Calculated properties

[PBEsol] orthorhombic Ag2SO4: density = 5.489 g/cm³, mean distance to the nearest neighbour = 1.719 Å, mean distance from the Ag site to its 6 nearest neighbours = 2.517 Å [experiment: density = 5450 kg/m³ (302 K)]
[PBEsol+D3] rhombohedral SnSi6C7 (space group R3m), uniaxially strained by -2.25% along [0001]: hole mass (harmonic mean over directions) = 0.615 m_e
[PBEsol] tetragonal LiZnPS4 (space group I-4), biaxial ε∥ = -3%, (001) plane: strain normal to the (001) plane = 3.848 %
[PBE] simple cubic Sn: density = 6.744 g/cm³, mean distance to the nearest neighbour = 3.080 Å, lattice constant a = 3.080 Å, mean distance from the Sn site to its 6 nearest neighbours = 3.080 Å [experiment: Sn (white (β), I41/amd): density = 7.28 g/cm³ (298 K)]
[PBEsol] orthorhombic Fe2SeS (space group Pmc21): volume = 13 Å³/atom
[PBEsol] Y2PdInSn4 (space group P4/mmm), -1.5% uniaxial strain along [110]: mean transverse strain = 0.517 %
[MACE-MPA-0 (machine-learned potential)] trigonal KBa2Ta3O9 (space group P-3m1) (remark: without LO-TO splitting): highest zone-center phonon = 630 cm-1
[PBEsol] trigonal Cd6S2Se3Te (space group P31m): calculated band gap = 0.7 eV
[SevenNet-0 (machine-learned potential)] SnSiS2Se2, sheet: formation energy = -0.4 eV/atom
[revTPSS] monoclinic CrHfCN (space group Cm): magnetic moment = 0.0 μB/atom
[PBEsol] CoPdSbAs (space group Pmm2): volume = 17 Å³/atom
[GFN1-xTB (tight binding)] B2NP (space group P-4m2), Pm order with 67% unlike pairs: energy relative to the R3m order = -57.34 meV/atom